Computed values

| Formula | Symmetry | System | Functional | Energy of a vacancy of O in a face [eV] |
|---|---|---|---|---|
| MgNi3O4 | Pm-3m | element: O | r2SCAN+U | 4.78 |